{"formula": "amorphous InGaZnO4 of low density (4.75 g/cm³)", "case": "H atom (neighbours Ga at 1.71 Å (which has 3 O), In at 2.06 Å (5 O); nearest O at 2.65 and 2.79 Å) at an O vacancy holding one H (charge +1; as H on metal; the missing O was bonded to 2 In, 1 Ga and 1 Zn; nearest metals Ga at 2.0 Å, In at 2.0 Å, In at 2.5 Å, Zn at 2.8 Å and Zn at 3.5 Å)", "xc": "HSE06 on r2SCAN geometries", "remark": "such values missed their lab check, which had only other elements; a learned potential made the glass", "nuclear quadrupole coupling constant C_Q of ²H [MHz]": 0.043, "EFG tensor asymmetry": 0.65}